Simulation summary

We ran transition-state theory on HSE06-D3(BJ)//r²SCAN+rVV10 on the reaction Ge-H* + SiH3Cl → Ge-SiH2Cl* + H2 on Ge(100)-(2×1) with two H per dimer, one on each dimer atom (cell footprint 1.28 nm², gas pressure set to 10 Pa) (remark: r2SCAN+rVV10 missed its lab check on sticking probabilities; with estimated vibrations) and found that its lg(r_net / s⁻¹) per site, competing pathways excluded, T = 150 °C is -17.3, its lg(r_net / s⁻¹) per site, competing pathways excluded, T = 250 °C is -13.8, its lg(r_net / s⁻¹) per site, competing pathways excluded, T = 350 °C is -11.4 and its lg(r_net / s⁻¹) per site, competing pathways excluded, T = 450 °C is -9.6. We ran RPBE-D3//r²SCAN+rVV10 on NH3 adsorbed on zinc-blende ZnS(110), with one H2S for each top Zn, a third of them split into SH and H (coverage 0.82 per nm², reacted: NH4 (with H from the surface, unbound)) (remark: not checked against measurements; the surface is metastable, as it has a lower form; other products may be lower) and found that its E_ads for reactive adsorption from the gas phase (negative if exothermic) is -0.77 eV. When gallia (C2/m) (β-Ga2O3 type, a > c > b, monoclinic angle 104°, [001] tension, other stress components relaxed) is calculated with RPBE (remark: the same calculation in r2SCAN missed its lab check; the functionals may not fail in the same way; the crystal gives way abruptly), the ideal tensile strength (first maximum of the true stress) is 17.9 GPa. When Na on Cu's site in Cu2O (Pn-3m) (charge 0, atom: Cu with 2 O at 1.83 to 1.84 Å, 3.1 Å from the defect) is calculated with r2SCAN meta-GGA, the ground-state Bader charge of Cu is 0.54 e and the change in Cu Bader charge relative to the perfect crystal is -0.01 e. When polar o-ZrO2 co-doped on the cation sublattice with La (6.25%) and Nb (6.25%) (fully relaxed at zero stress, one Zr28La2Nb2O64 special quasirandom structure, uniform switching path that exchanges the polar and spacer layers) is calculated with r2SCAN meta-GGA (remark: not checked against measurements), the ferroelectric switching barrier is 23.9 meV per formula unit, the total energy change on polarization reversal with the dopant configuration frozen is -2.8 meV per formula unit and the spontaneous polarisation along c, taken as half the switched charge is 49.2 μC cm⁻². We ran r²SCAN with semicore states on an O atom (bonded to 3 In at 2.05 to 2.15 Å) in amorphous In-Ga-O with In:Ga = 3:1 (sample 1, generated by quenching, no defect introduced) (remark: such values missed their lab check; a learned potential made the glass) and found that its NQCC C_Q for ¹⁷O is 3.24 MHz. When the elementary step Nb(CH3O)3* + * → Nb(CH3O)2* + CH3O* on Si-terminated NbSi2(10-12) is calculated with harmonic transition-state theory on RPBE//rev-vdW-DF2 (remark: the surface itself rearranges), the base-10 logarithm of the forward reaction rate constant in s⁻¹ at 200 °C is 9.4, the base-10 logarithm of the forward reaction rate constant in s⁻¹ at 300 °C is 10.1, the base-10 logarithm of the forward reaction rate constant in s⁻¹ at 400 °C is 10.5 and the 300 °C reverse rate constant per site at unit coverages, log10(k/s⁻¹) is 4.1. When the Σ59 (7-13)[11-2] symmetric tilt grain boundary in fcc Ir is calculated with PBEsol + SOC + Landauer transport (remark: the same calculation in r2SCAN missed its lab check), the area-normalized resistance is 0.654 fΩ m², the average probability of electron reflection is 56.1 % and the Landauer conductance per unit cross-sectional area is 0.8576 ×10¹⁵ S/m².